## SmH<sub>2</sub>Br (R-3m, No. 166)
r²SCAN+rVV10 results
distance between the nearest samarium and hydrogen atoms: 2.23 Å
distance between the nearest samarium and bromine atoms: 2.96 Å

## Na<sub>4</sub>Be<sub>3</sub>O<sub>5</sub> (C2/c, No. 15)
r²SCAN results
distance between the nearest beryllium and oxygen atoms: 1.49 Å
distance between the nearest sodium and oxygen atoms: 2.24 Å

## PbBi<sub>2</sub>O<sub>4</sub> (C2/m, No. 12)
r²SCAN+rVV10 results
distance between the nearest bismuth and oxygen atoms: 2.04 Å
distance between the nearest lead and oxygen atoms: 2.36 Å

## BaRh<sub>6</sub>Si<sub>4</sub> (P-6m2, No. 187)
r²SCAN results
distance between the nearest rhodium and silicon atoms: 2.46 Å
distance between the nearest barium and rhodium atoms: 3.14 Å

## Rb<sub>2</sub>GeVF<sub>6</sub> (Fm-3m, No. 225)
r²SCAN+U results
distance between the nearest vanadium and fluorine atoms: 2.09 Å
distance between the nearest germanium and fluorine atoms: 2.22 Å
distance between the nearest rubidium and fluorine atoms: 3.05 Å

## NaTbF4 (I41/amd)
r²SCAN results
distance between the nearest terbium and fluorine atoms: 2.29 Å
distance between the nearest sodium and fluorine atoms: 2.39 Å

## Pt<sub>3</sub>CuSi<sub>5</sub> (C2/c, No. 15)
r²SCAN results
distance between the nearest platinum and silicon atoms: 2.42 Å
distance between the nearest copper and silicon atoms: 2.51 Å

## Ca<sub>2</sub>AlGeP (P2<sub>1</sub>/m, No. 11)
r²SCAN results
distance between the nearest aluminum and phosphorus atoms: 2.41 Å
distance between the nearest aluminum and germanium atoms: 2.56 Å
distance between the nearest calcium and phosphorus atoms: 2.86 Å

## Y<sub>6</sub>Mg<sub>23</sub>C (Fm-3m, No. 225)
r²SCAN results
distance between the nearest yttrium and carbon atoms: 2.54 Å
distance between nearest magnesium atoms: 2.90 Å

## ytterbium chromite (Pnma, No. 62)
r²SCAN+U results
distance between the nearest chromium and oxygen atoms: 1.98 Å
distance between the nearest ytterbium and oxygen atoms: 2.21 Å

## Ti<sub>7</sub>Co<sub>3</sub> (P6<sub>3</sub>mc, No. 186)
r²SCAN results
distance between the nearest titanium and cobalt atoms: 2.36 Å

## TlAg<sub>2</sub>MnCl<sub>6</sub> (P1, No. 1)
r²SCAN+U+rVV10 results
distance between the nearest manganese and chlorine atoms: 2.51 Å
distance between the nearest silver and chlorine atoms: 2.54 Å
distance between the nearest thallium and chlorine atoms: 3.03 Å

## RbZnPuF6 (Imma)
r²SCAN results
distance between the nearest zinc and fluorine atoms: 2.01 Å
distance between the nearest plutonium and fluorine atoms: 2.31 Å
distance between the nearest rubidium and fluorine atoms: 2.97 Å

## RuIrGa2 (Fm-3m)
r²SCAN results
distance between the nearest iridium and gallium atoms: 2.60 Å
distance between the nearest ruthenium and gallium atoms: 2.60 Å

## RbBe<sub>2</sub>AsH<sub>2</sub> (Cmcm, No. 63)
r²SCAN results
distance between the nearest beryllium and hydrogen atoms: 1.52 Å
distance between the nearest beryllium and arsenic atoms: 2.26 Å
distance between the nearest rubidium and hydrogen atoms: 3.16 Å

## K2PCl5 (I4mm)
r²SCAN+rVV10 results
distance between the nearest phosphorus and chlorine atoms: 2.06 Å
distance between the nearest potassium and chlorine atoms: 3.29 Å